Calculated properties

At the DFT-r2SCAN level, SnBa3O4 in Pmn21 (remark: no self-trapped carrier was found) shows an electron self-trapping energy of 0.00 eV.
According to DFT-r2SCAN, Y2O2Te in I4/mmm (remark: no self-trapped carrier was found) has an electron self-trapping energy of 0.00 eV and an electron self-trapping energy at a metal or metalloid site of 0.00 eV.
According to DFT-r2SCAN, SnTiO4 in P-421m has an electron self-trapping energy of 0.16 eV, an electron polaron level depth (E_CBM − ε_pol) of 0.89 eV and an electron self-trapping energy at a metal or metalloid site of 0.16 eV.
According to DFT-r2SCAN, SrBi2O6 in P-31m (remark: no self-trapped carrier was found) has an electron self-trapping energy of 0.00 eV.
According to DFT-r2SCAN, Zr2Ca3O7 in Cmcm (remark: no self-trapped carrier was found) has an electron self-trapping energy of 0.00 eV and an electron self-trapping energy at a metal or metalloid site of 0.00 eV.
At the DFT-r2SCAN level, Zn2InSbO6 in R3 (remark: no self-trapped carrier was found) shows an electron self-trapping energy of 0.00 eV and an electron self-trapping energy at a metal or metalloid site of 0.00 eV.
At the DFT-r2SCAN level, YBaCl5 in C2/c shows an electron self-trapping energy of 0.45 eV and an electron polaron level depth (E_CBM − ε_pol) of 1.19 eV.
According to DFT-r2SCAN, Cd2V2O7 in C2/m has an electron self-trapping energy of 0.26 eV and an electron polaron level depth (E_CBM − ε_pol) of 0.83 eV.
At the DFT-r2SCAN level, Sn7SiO16 in Immm (remark: no self-trapped carrier was found) shows an electron self-trapping energy of 0.00 eV and an electron self-trapping energy at a metal or metalloid site of 0.00 eV.
According to DFT-r2SCAN, CuKO in I4/mmm (remark: no self-trapped carrier was found) has an electron self-trapping energy of 0.00 eV.
At the DFT-r2SCAN level, TiC2O6 in P21/c shows an electron self-trapping energy of 0.20 eV and an electron polaron level depth (E_CBM − ε_pol) of 0.84 eV.
According to DFT-r2SCAN, ZrMgO3 in R-3 has an electron self-trapping energy of 0.72 eV, an electron polaron level depth (E_CBM − ε_pol) of 1.99 eV and an electron self-trapping energy at a metal or metalloid site of 0.72 eV.